First-principles data

When Au3Ag2Sn [#12] ((001) biaxial strain, ε = -0.5%) is calculated with PBEsol, the electronic density of states near the Fermi level (within about 0.2 eV) is 0.225 states/eV per atom, the E(ε) − E(0) is 0.658 meV/atom and the half-trace of the in-plane stress tensor (compression negative) is -1.216 GPa. When W2CoNi [P4/mmm] is calculated with rSCAN (remark: not the ground state), the electronic density of states near the Fermi level (within about 0.2 eV) is 0.850 states/eV per atom, the mean Fermi speed is 3.385 10⁵ m/s, the spin polarisation near the Fermi level is 18.96 % and the maximum atom-resolved spin moment is 1.639 μ_B. When Pd2Si [Fm-3m] (+0.5% biaxial strain in the (001) plane) is calculated with BLYP, the electronic density of states near the Fermi level (within about 0.2 eV) is 0.576 states/eV per atom, the mean Fermi speed is 6.066 10⁵ m/s, the E(ε) − E(0) is -0.596 meV/atom and the half-trace of the in-plane stress tensor (compression negative) is -0.957 GPa. When silicon (Si) [#221] is calculated with r2SCAN, the electronic density of states near the Fermi level (within about 0.2 eV) is 0.401 states/eV per atom and the mean Fermi speed is 13.60 10⁵ m/s. We ran PBE on PtNi2 [#139] and found that its electronic density of states near the Fermi level (within about 0.2 eV) is 1.582 states/eV per atom, its mean Fermi speed is 2.823 10⁵ m/s, its spin polarisation near the Fermi level is -70.33 %, its maximum atom-resolved spin moment is 0.708 μ_B, its Drude plasma energy ħω_p averaged over directions is 6.653 eV and its basal-plane Drude plasma energy ħω_p is 6.852 eV. We ran LDA on Ni3Sn4 [#12] (uniaxial [010] strain of +1%) and found that its electronic density of states near the Fermi level (within about 0.2 eV) is 0.461 states/eV per atom. When B2 ruthenium aluminide ((001) biaxial strain, ε = +1.2%) is calculated with r2SCAN, the electronic density of states near the Fermi level (within about 0.2 eV) is 0.766 states/eV per atom, the mean Fermi speed is 5.728 10⁵ m/s, the E(ε) − E(0) is 4.147 meV/atom and the half-trace of the in-plane stress tensor (compression negative) is 4.192 GPa. We ran GFN1-xTB (tight binding) on Ge3C [#115] and found that its electronic density of states near the Fermi level (within about 0.2 eV) is 0.015 states/eV per atom. We ran PBEsol on Zr4AlGe [#187] (at the lattice parameters of Zr4AlPb) and found that its electronic density of states near the Fermi level (within about 0.2 eV) is 0.842 states/eV per atom. When Ni3Cu3Sn2 [#166] (at a pressure of 5 GPa) is calculated with r2SCAN, the electronic density of states near the Fermi level (within about 0.2 eV) is 0.400 states/eV per atom. We ran PBE on Pb2ZrNbO6 [P4mm] (+1.2% biaxial strain in the (001) plane) (remark: doubtful: the average over energy may be far from the value at the Fermi level itself, and can even change the other way) and found that its electronic density of states near the Fermi level (within about 0.2 eV) is 0.290 states/eV per atom. We ran PBEsol on GaBNSb [#156] and found that its electronic density of states near the Fermi level (within about 0.2 eV) is 0.146 states/eV per atom. We ran PBEsol on ordered Ta0.25Nb0.75N [#25] and found that its electronic density of states near the Fermi level (within about 0.2 eV) is 0.193 states/eV per atom. When W2VN3 [#71] is calculated with rSCAN (remark: not the ground state), the electronic density of states near the Fermi level (within about 0.2 eV) is 0.495 states/eV per atom, the spin polarisation near the Fermi level is 48.17 % and the maximum atom-resolved spin moment is 1.885 μ_B. When VCu2Ge [#123] is calculated with LDA, the electronic density of states near the Fermi level (within about 0.2 eV) is 0.539 states/eV per atom and the mean Fermi speed is 3.223 10⁵ m/s. When NbMoS2Se2 [#156] ((0001)-plane biaxial strain: -3.6%, cell clamped out of plane) is calculated with LDA, the electronic density of states near the Fermi level (within about 0.2 eV) is 0.491 states/eV per atom. When platinum (Pt) is calculated with LDA, the electronic density of states near the Fermi level (within about 0.2 eV) is 1.743 states/eV per atom, the mean Fermi speed is 4.410 10⁵ m/s, the Hill shear modulus is 68.84 GPa, the Young's modulus E in the Hill approximation is 192.0 GPa, the elastic stiffness constant C11 is 373.7 GPa and the elastic stiffness constant C12 is 268.0 GPa. As measured, it has a shear modulus of 61 GPa (fcc), a Young's modulus of 168 GPa (293 K), a C11 of 347 GPa (fcc) and a C12 of 250.7 GPa (cubic, single crystal). We ran r2SCAN on HfZrGe2 [Cmmm] (at 5 GPa) and found that its electronic density of states near the Fermi level (within about 0.2 eV) is 0.341 states/eV per atom and its mean Fermi speed is 5.181 10⁵ m/s. When Ru2Rh [#63] ((100)-plane biaxial strain: -3%, cell clamped out of plane) is calculated with WC, the electronic density of states near the Fermi level (within about 0.2 eV) is 0.768 states/eV per atom. We ran SCAN on RbSn2PCl6 [#123] and found that its electronic density of states near the Fermi level (within about 0.2 eV) is 1.407 states/eV per atom. When CoAgCu2Al6 [#156] (+6.75% shear deformation between [1-100] and [11-20]) is calculated with WC, the electronic density of states near the Fermi level (within about 0.2 eV) is 0.213 states/eV per atom. We ran PBE+D2 on Ti2Ag [#139] and found that its electronic density of states near the Fermi level (within about 0.2 eV) is 0.715 states/eV per atom and its mean Fermi speed is 3.273 10⁵ m/s. We ran r2SCAN on Mg2SnCdO4 [#123] and found that its electronic density of states near the Fermi level (within about 0.2 eV) is 0.092 states/eV per atom. We ran PBEsol on LuRu2Si2 [I4/mmm] and found that its electronic density of states near the Fermi level (within about 0.2 eV) is 0.509 states/eV per atom, its Drude plasma energy ħω_p averaged over directions is 4.721 eV, its basal-plane Drude plasma energy ħω_p is 4.307 eV, its Drude plasma energy ħω_p along the c axis is 5.456 eV, its bulk resistivity × MFP, directional mean is 12.54 10⁻¹⁶ Ω m² and its resistivity–mean free path product in the basal plane is 14.93 10⁻¹⁶ Ω m². We ran LDA on MnCoAgSn [#216] (uniaxial [111] strain of +1.6%) and found that its electronic density of states near the Fermi level (within about 0.2 eV) is 0.807 states/eV per atom, its mean Fermi speed is 3.479 10⁵ m/s, its spin polarisation near the Fermi level is -28.82 %, its maximum atom-resolved spin moment is 3.264 μ_B, its E(ε) − E(0) is 1.148 meV/atom and its tension-positive uniaxial stress is 1.335 GPa. When LiBi [#123] is calculated with vdW-DF, the electronic density of states near the Fermi level (within about 0.2 eV) is 0.364 states/eV per atom, the mean Fermi speed is 11.87 10⁵ m/s, the Hill shear modulus is 9.94 GPa, the Young's modulus E in the Hill approximation is 26.92 GPa, the elastic stiffness constant C11 is 66.98 GPa and the elastic stiffness constant C12 is 18.44 GPa. We ran PW91 on Pt2RuIrSi4 [#6] (at a pressure of 12 GPa) and found that its electronic density of states near the Fermi level (within about 0.2 eV) is 0.245 states/eV per atom and its maximum atom-resolved spin moment is 0.001 μ_B. We ran revTPSS on InNaO [#123] and found that its electronic density of states near the Fermi level (within about 0.2 eV) is 0.222 states/eV per atom and its mean Fermi speed is 5.416 10⁵ m/s. We ran r2SCAN+SOC on Hf2TiC3 [#139] and found that its electronic density of states near the Fermi level (within about 0.2 eV) is 0.122 states/eV per atom. We ran r2SCAN on niobium dioxide (NbO2) [#141] and found that its electronic density of states near the Fermi level (within about 0.2 eV) is 0.239 states/eV per atom. When NiAgCu2 [#11] ((010) biaxial strain, ε = -1%) is calculated with r2SCAN, the electronic density of states near the Fermi level (within about 0.2 eV) is 0.474 states/eV per atom. When RhCo [#166] (uniaxial [1-100] strain of +2%) is calculated with PBE, the electronic density of states near the Fermi level (within about 0.2 eV) is 1.489 states/eV per atom, the mean Fermi speed is 3.603 10⁵ m/s, the spin polarisation near the Fermi level is -21.69 % and the maximum atom-resolved spin moment is 1.827 μ_B.